- CoFe (Cmmm), (010) surface, 8.0 Å film: GGA-PBEsol total magnetic moment per atom 2.3 μB per atom
- dhcp Co (P63/mmc), (0001) surface, 6.0 Å film: AM05 total magnetic moment per atom 1.6 μB per atom
- CrIr3Si4 (R3, no. 146): RPBE total magnetic moment per atom 0.1 μB per atom
- Mn12Si3Ge (Pm-3m): GGA-PBEsol (remark: doubtful) total magnetic moment per atom 0.3 μB per atom
- MnFeCo (I4mm, no. 107), (100)-oriented surface, thickness t = 4.2 Å: GGA-PBEsol total magnetic moment per atom 2.5 μB per atom
- V3Al3BiSb2 (C2, no. 5): GGA-PBE total magnetic moment per atom 0.2 μB per atom
- FeCoPt (Imm2, no. 44), (100)-oriented surface, thickness t = 6.6 Å: RPBE total magnetic moment per atom 1.7 μB per atom
- CaMnSi (P4/nmm, no. 129), (100)-oriented surface, thickness t = 5.9 Å: GGA-PBE total magnetic moment per atom 0.7 μB per atom
- Ni2Cu (P-3m1, no. 164), (11-20)-oriented surface, thickness t = 5.0 Å: GGA-PBE total magnetic moment per atom 0.4 μB per atom
- MnFe6 (C2/m, no. 12), (100)-oriented surface, thickness t = 13.1 Å: r²SCAN total magnetic moment per atom 2.3 μB per atom
- HfCoNiSi2 (I-4m2): GGA-PBEsol total magnetic moment per atom 0.0 μB per atom
- bcc iron (Im-3m, no. 229), (111)-oriented surface, thickness t = 14.6 Å: GGA-PBEsol total magnetic moment per atom 2.3 μB per atom
- Fe2Co2Ni3Pt (I4mm): GGA-PBEsol total magnetic moment per atom 1.3 μB per atom
- Fe4Ni (I4/m, no. 87), (110)-oriented surface, thickness t = 13.5 Å: GGA-PBE total magnetic moment per atom 2.3 μB per atom
- VSe2 (vanadium diselenide) (P-3m1, no. 164), 2D form, thickness of 3 layers: PBE+D3(BJ) (remark: doubtful) total magnetic moment per atom 0.2 μB per atom
- CoAgCu (P3m1, no. 156), (11-20)-oriented surface, thickness t = 6.6 Å: r²SCAN (remark: not the ground state) total magnetic moment per atom 0.6 μB per atom
- CrSBr (chromium sulfide bromide) (Pmmn, no. 59), 2D form, 1-layer slab: MS2 total magnetic moment per atom 1.0 μB per atom
- MnBi2Te4 (R-3m), sheet, 1 layer: optB88-vdW total magnetic moment per atom 0.7 μB per atom
- FeCoNi2 (Pmm2, no. 25), (110)-oriented surface, thickness t = 6.1 Å: GGA-PBE total magnetic moment per atom 1.5 μB per atom
- L10 MnGa (P4/mmm), (101) surface, 8.7 Å film: GGA-PBE total magnetic moment per atom 1.4 μB per atom
- HfZrCoNi3Si4 (P2, no. 3): LDA total magnetic moment per atom 0.1 μB per atom
- CuAu-type NiPt, (110)-oriented surface, thickness t = 5.8 Å: GGA-PBE total magnetic moment per atom 0.6 μB per atom
- CrOCl (chromium(III) oxychloride) (Pmmn, no. 59), 2D form, thickness of 2 layers: HSEsol total magnetic moment per atom 1.0 μB per atom
- brucite-type H2NiO2, 2D form, 1-layer slab: PW91 total magnetic moment per atom 0.4 μB per atom